Simulation summary

r2SCAN+U+rVV10 run on MnInBr2F (P4/mmm) finished: hole mass (in the ab plane) = 0.36 m_e, hole mass (along c) = 0.43 m_e
DFT (r2SCAN) run on Na₂Cu(CO₃)(PO₄) (P2₁/m, no. 11) finished: hole mass (along b) = 5.2 m_e, hole mass (at 3° from a) = 18 m_e
r2SCAN+U+rVV10 run on LiIn₂VCl₅ (Cmc2₁, no. 36) finished: hole mass (along c) = 1.8 m_e, hole mass (along a) = 2.0 m_e, hole mass (along b) = 7.4 m_e
DFT (r2SCAN) run on TlRu(HF₂)F₄ (P1, no. 1) finished: hole mass (at 13° from the normal to the ab plane) = 9.2 m_e
r2SCAN+rVV10 run on Rb₃Sc₃TiS₈ (R-3m, no. 166) finished: hole mass (in the ab plane) = 0.46 m_e, hole mass (along c) = 14 m_e
DFT (r2SCAN) run on NaAl(SeO4)2 (C2/m) finished: hole mass (along b) = 1.4 m_e, hole mass (at 18° from [10−1]) = 1.7 m_e, hole mass (at 10° from [101]) = 22 m_e
r2SCAN+U+rVV10 run on CsCoBr4 (I4122) finished: hole mass (in the ab plane) = 14 m_e, hole mass (along c) = 1.8 m_e
DFT (r2SCAN) run on CsVF6 (R-3m) finished: hole mass (in the ab plane) = 9.0 m_e, hole mass (along c) = 6.1 m_e
r2SCAN+rVV10 run on Tl₂PbZrSe₄ (C2/c, no. 15) finished: hole mass (at 6° from the normal to the bc plane) = 0.20 m_e, hole mass (along b) = 0.39 m_e, hole mass (at 6° from c) = 0.49 m_e
r2SCAN+rVV10 run on Tl₂CuSnS₄ (I-4, no. 82) finished: hole mass (in the ab plane) = 1.1 m_e, hole mass (along c) = 3.6 m_e
DFT (r2SCAN) run on Ca₂AcRuO₆ (Pc, no. 7) finished: hole mass (at 6° from the normal to the ab plane) = 14 m_e, hole mass (along b) = 15 m_e, hole mass (at 6° from a) = 29 m_e
r2SCAN+rVV10 run on RbK₂In₃Br₆ (C2/m, no. 12) finished: hole mass (along b) = 4.6 m_e, hole mass (at 5° from c) = 6.7 m_e, hole mass (at 5° from the normal to the bc plane) = 28 m_e
r2SCAN+rVV10 run on CH₈CuN₂O₅P₂ (C2/c, no. 15) finished: hole mass (along c) = 1.8 m_e, hole mass (along b) = 4.5 m_e
r2SCAN+rVV10 run on C₃H₈NO₅P (P2₁/c, no. 14) finished: hole mass (at 3° from the normal to the bc plane) = 6.8 m_e, hole mass (at 3° from c) = 30 m_e, hole mass (along b) = 44 m_e
r2SCAN+rVV10 run on C₅H₃BrN₂S (P2₁/c, no. 14) finished: hole mass (along b) = 4.1 m_e, hole mass (at 33° from the normal to the bc plane) = 12 m_e, hole mass (at 15° from [10−1]) = 46 m_e
r2SCAN+rVV10 run on AsSe₂ (C2, no. 5) finished: hole mass (along b) = 0.32 m_e, hole mass (along a) = 0.39 m_e, hole mass (normal to the ab plane) = 6.8 m_e